| Formula | Symmetry | Case | expt. | Theory | Remark | Result |
|---|---|---|---|---|---|---|
| lanthanum zirconate | C2/m, No. 12 | under biaxial strain of +1.5% in the (001) plane | - | DFT-r2SCAN | - | E(ε) − E(0) 3.594 meV atom⁻¹; average in-plane normal stress (+ tensile, − compressive) 2.190 GPa |
| BaCoBi2 | Cmcm, No. 63 | alternating spin-up and spin-down (001) planes | - | DFT-PBEsol | - | volume 27.4 A^3/atom |
| hafnium disulfide | Pa-3, No. 205 | - | - | rev-vdW-DF2 | - | E_f -1.48 eV/atom |
| Pt2Co5Ni3 | P3m1, No. 156 | pressurized to 5 GPa | - | DFT-r2SCAN | - | calculated band gap Eg 0.00 eV |
| Sn2HfGe3Se12 | P1, No. 1 | - | - | DFT-r2SCAN | - | E_f -0.45 eV/atom |
| rutile titanium dioxide | - | - | smallest direct gap 3.2 eV (rutile) | DFT-PBEsol | - | calculated minimum vertical band gap 1.831 eV |
| Cd6TiO8 | Fm-3m, No. 225 | - | - | DFT-PBEsol | - | E_f -1.45 eV/atom |
| V3RhGaTe8 | R3m, No. 160 | - | - | DFT-HSE06 | - | calculated band gap Eg 0.00 eV |
| Sn2Si2CGe3 | Cmm2, No. 35 | sheared by +4.5% between the [001] and [010] axes | - | DFT-HSE06 | - | density of states within about 0.2 eV of the Fermi energy 0.065 states/eV per atom |
| AcAgSO6 | P312, No. 149 | - | - | MACE-MPA-0 (machine-learned potential) | - | volume 13.6 A^3/atom |
| ZrNiCuIn | F-43m | - | - | MGGAC | - | density of states within about 0.2 eV of the Fermi energy 0.404 states/eV per atom; mean Fermi speed 4.044 10⁵ m/s |
| Ga3B5N5As3 | P3m1, No. 156 | - | - | rev-vdW-DF2 | - | volume 11.7 A^3/atom |
| FeAg2Al3Ga3 | P-62m, No. 189 | - | - | DFT (LDA) | doubtful: it includes the strain energy of another functional's geometry | E_f -0.09 eV/atom |
| Mg3SnSSe3 | Cm, No. 8 | - | - | DFT-PBEsol | - | volume 21.2 A^3/atom |
| Mo2CoGe | F-43m, No. 216 | - | - | WC | - | magnetization M 0.22 μB per atom |
| strontium zinc tungstate | Fm-3m, No. 225 | - | - | DFT-r2SCAN | doubtful | hole effective mass (harmonic mean over directions) 0.701 m₀ |
| Ti2WSi3C6 | P3m1, No. 156 | - | - | DFT-HSE06 | doubtful: it includes the strain energy of another functional's geometry | E_f -0.04 eV/atom |
| CoRhNi4Zn2C2 | I4/mmm, No. 139 | - | - | DFT-HSE06 | - | density of states within about 0.2 eV of the Fermi energy 0.323 states/eV per atom; G_VRH 93.46 GPa; VRH-averaged elastic modulus E 245.9 GPa; elastic constant C11 311.2 GPa; elastic constant C12 195.7 GPa; elastic constant C13 126.0 GPa |
| La6CoSn2 | P-62m | +1.5% biaxial strain in the (0001) plane, other dimensions held | - | DFT-r2SCAN | - | mean nearest-neighbor separation 3.191 Å; smallest first-neighbour distance of cobalt 2.926 Å; longest Co–X distance (X = first-shell neighbor) 2.926 Å |
| Cd5Zn2S6Se | R3m, No. 160 | under uniaxial strain of -3% in the [0001] direction, other dimensions fixed | - | Stillinger-Weber (force field) | - | E(ε) − E(0) 9.089 meV atom⁻¹; uniaxial tensile stress (negative in compression) -4.182 GPa |
| Co2PtCu | P4mm, No. 99 | - | - | DFT-r2SCAN | - | magnetization M 1.02 μB per atom |
| CrFe2Co | I-4m2, No. 119 | - | - | BEEF-vdW | doubtful | magnetization M 0.84 μB per atom |
| Te2O2SeS | Pm | +2% biaxial strain in the (001) plane | - | r2SCAN+D3(BJ) | - | hole effective mass (harmonic mean over directions) 0.700 m₀; median of the energy distribution of optical transitions 4.083 eV; E(ε) − E(0) 4.007 meV atom⁻¹; average in-plane normal stress (+ tensile, − compressive) 1.644 GPa |
| YGaB2O6 | R-3, No. 148 | - | - | DFT-r2SCAN | - | bulk modulus B 178 GPa |